Simulation summary

hafnium zirconate (Pc, #7), tantalum-on-hafnium substitution next to a gallium-on-hafnium substitution, polar orthorhombic phase, Hf and Zr in alternate (001) planes, charge +1, spin 1/2, about C1 symmetry, nucleus: Ta with 7 O at 1.92 to 2.27 Å, part of the defect, 4.22 Å from the atom with the most spin | DD-PBE0 on HSE06 geometries (remark: transition-metal guests' couplings missed their lab check; a lower, rearranged state exists; the isotropic part lacks core polarization) | axial ¹⁸¹Ta hyperfine coupling b (A∥ = a + 2b): 0.41 MHz
m-hafnium(IV) oxide, yttrium-on-hafnium substitution next to a tantalum-on-hafnium substitution, charge -1, spin 1/2, about C1 symmetry, nucleus: Ta with 7 O at 2.00 to 2.24 Å, part of the defect and with the most spin | r2SCAN on HSE06 geometries (remark: transition-metal guests' couplings missed their lab check; the orbital term is left out, and may be large; the isotropic part lacks core polarization; in a test radical the isotropic part was over 25% off the all-electron value) | axial ¹⁸¹Ta hyperfine coupling b (A∥ = a + 2b): -58.7 MHz
monoclinic zirconium(IV) oxide (P21/c, #14), tantalum-on-zirconium substitution next to a calcium-on-zirconium substitution, charge 0, spin 1/2, about C1 symmetry, nucleus: Ta with 7 O at 1.85 to 2.27 Å, part of the defect, 4.4 Å from the atom with the most spin | DFT-HSE06 (remark: transition-metal guests' couplings missed their lab check; this charge is never the stable one; the isotropic part lacks core polarization; in a test radical the isotropic part was over 25% off the all-electron value) | axial ¹⁸¹Ta hyperfine coupling b (A∥ = a + 2b): -0.09 MHz